Simulation summary

At the r²SCAN level, HfTa11C6 (P-3m1) shows a D_calc of 14.83 g cm⁻³, a formation energy ΔE_cp relative to the most competing phases of 32 meV/atom, an energy of cohesion of 8.43 eV/atom and an electronic DOS g(E_F) of 0.27 per eV per atom.